Computed values

Task: estimate the r²SCAN, at 300 K with vibrations result for DyMg2Zn (space group F-43m, no. 216).
Answer: phonon-corrected volume V at 300 K from the r2SCAN meta-GGA 21.79 A^3/atom